CsI2In in P-3m1, No. 164, (10-10) facet, slab thickness = 4.5 Å by PBEsol => VBM depth below vacuum 5.13 eV
CuPt-ordered AsIn2P, (11-20) facet, slab thickness = 4.2 Å by PBEsol => VBM depth below vacuum 5.24 eV
GST-124 in R3m, No. 160, isolated sheet, 1L by LDA (remark: doubtful) => VBM depth below vacuum 4.83 eV
rutile-type zirconium(IV) oxide in P4_2/mnm, No. 136, (100) facet, slab thickness = 9.8 Å by HSE06@PBE => VBM depth below vacuum 8.78 eV
M'-type yttrium orthotantalate, (010) facet, slab thickness = 5.5 Å by LDA => VBM depth below vacuum 7.84 eV
indium monoantimonide-I, (110) facet, slab thickness = 9.2 Å by r2SCAN => VBM depth below vacuum 4.79 eV [experiment: ionisation energy = 4.77 eV (single crystal, (110) face, 300 K, p-type, 5e14 cm-3, photoelectric emission)]
Al2As2BGaSb2 in Cm, No. 8, (010) facet, slab thickness = 10.0 Å by LDA => VBM depth below vacuum 5.18 eV
MgO2Zn in P4/mmm, No. 123, (110) facet, slab thickness = 8.5 Å by HSE06@PBE => VBM depth below vacuum 5.90 eV
germanium carbide, isolated sheet by PBE+D3(BJ) => VBM depth below vacuum 4.84 eV
GeSiO4 in Cmmm, (100) surface, 6.1 Å film by HSE06@PBE => VBM depth below vacuum 9.59 eV
Br6GeMg, isolated sheet by HSE06@PBE => VBM depth below vacuum 8.01 eV
GeSb2SeTe3 in R3m, sheet, 1 layer by HSE06 (remark: doubtful: the step to a band edge, which was taken from another method's bands, may not hold here) => VBM depth below vacuum 5.24 eV
1T-SSeSn, isolated sheet, 3-layer by r²SCAN+rVV10 (remark: doubtful) => VBM depth below vacuum 6.02 eV
BiSbSe2Te, sheet by HSE06@PBE => VBM depth below vacuum 5.81 eV
BiSb3Se4Te2 in Pm, sheet, 2 layers by LDA (remark: doubtful) => VBM depth below vacuum 5.38 eV
hexagonal FH4N, (10-10) facet, slab thickness = 3.8 Å by PW91 => VBM depth below vacuum 6.69 eV
AlGa5P6 in Cm, No. 8, (010) facet, slab thickness = 17.5 Å by HSE06@PBE => VBM depth below vacuum 5.81 eV
alpha-gallium mononitride, (10-10) facet, slab thickness = 5.6 Å by PBE+D3 => VBM depth below vacuum 5.61 eV [experiment: GaN (P63mc): ionisation energy = 7.5 eV (p-type; sum of electron affinity and band gap)]
antifluorite dilithium oxide, (110) facet, slab thickness = 8.2 Å by PBE+D3(BJ) => VBM depth below vacuum 4.80 eV
KCdSb in P4/nmm, (100) surface, 7.2 Å film by RPBE => VBM depth below vacuum 3.09 eV
tetragonal silicon(IV) sulfide in I-42d, No. 122, (110) facet, slab thickness = 9.5 Å by r2SCAN => VBM depth below vacuum 7.01 eV
AlO4ScZn in R3m, No. 160, (11-20) facet, slab thickness = 8.0 Å by PBEsol => VBM depth below vacuum 5.89 eV
hafnium titanate in I-4m2, No. 119, (100) facet, slab thickness = 7.7 Å by PBE => VBM depth below vacuum 6.78 eV
chalcopyrite silver selenogallate, (110) facet, slab thickness = 8.4 Å by vdW-DF-C09 => VBM depth below vacuum 5.82 eV
Ge2STe in Cm, No. 8, (010) facet, slab thickness = 10.0 Å by LDA => VBM depth below vacuum 4.86 eV
dicesium tin hexaiodide in Fm-3m, No. 225, (111) facet, slab thickness = 20.9 Å by PBEsol => VBM depth below vacuum 5.72 eV [experiment: Cs2SnI6 (Fm-3m): ionisation energy = 5.92 eV (approximate value, X-ray photoelectron spectroscopy)]
Cd2S3TeZn2 in P3m1, No. 156, (11-20) facet, slab thickness = 4.0 Å by PBEsol+D3 => VBM depth below vacuum 6.03 eV
S2Se4Sn3 in Cm, No. 8, isolated sheet, 2-layer by PBE+D3(BJ) (remark: doubtful) => VBM depth below vacuum 5.84 eV
HfO4V in P2_1, No. 4, (001) facet, slab thickness = 14.9 Å by HSE06 (remark: doubtful: the step to a band edge, which was taken from another method's bands, may not hold here) => VBM depth below vacuum 4.15 eV
CrGeTe3, isolated sheet by LAK => VBM depth below vacuum 4.98 eV
GaInSe2 in Cm, No. 8, isolated sheet, 1L by HSE06@PBE (remark: doubtful) => VBM depth below vacuum 6.32 eV
BiZn in Pbca, No. 61, (001) facet, slab thickness = 4.1 Å by PBE => VBM depth below vacuum 3.92 eV